Simulation summary

Within r2SCAN+rVV10, a surface Zn atom (bonded to 2 S, and to O of the adsorbate; 0.4 Å below the adsorbate-free surface's top heavy atom; one of 2 alike) beside reacted O3 (split into 3 × O (on S and Zn)) on bare zinc-blende ZnS(110) (surface coverage 0.82 nm⁻²) (remark: other products may be lower) is found to have a minimum bond distance r<sub>min</sub>(Zn–S) of 2.24 Å, a Zn-S bond length (max) of 2.25 Å and a distance from surface Zn to the bonded O atom of the adsorbate of 1.96 Å.